Simulation summary

Within r2SCAN+rVV10, a top Mn atom (originally bonded to 5 Cl) carrying 1 H (the surface has 1 Cl fewer) on MnCl2 surface with (10-14) orientation (1.58 nm² cell) is found to have a Bader charge of the Mn atom of 1.36 e, an outward displacement of the Mn atom of -0.06 Å, a length of the Mn atom's shortest bond to the surface of 2.40 Å and a number of the Mn atom's remaining bonds to the surface of 4.